Simulation summary

SevenNet-l3i5 (machine-learned potential) gives NaCrN2 [I-42d] (ε_biax = +1.6% in the (001) plane, all other strains zero) an energy relative to the unstrained cell of 2.852 meV/atom and a mean in-plane stress, positive in tension of 1.984 GPa.
PBE predicts that Cd4Sn2S4TeSe [Amm2] (using the Pb4Sn2S4TeSe cell parameters) has a calculated band gap of 0.00 eV.
revTPSS gives SnS2 [Fd-3m] (+2% uniaxial strain along [110], other dimensions held) an energy relative to the unstrained cell of 2.224 meV/atom and a uniaxial stress, positive in tension of 1.502 GPa.
MACE-MPA-0 (machine-learned potential) predicts that Pb2SnTi3O9 [P4/mmm] (at 4 GPa) has a volume of 12.2 Å³/atom.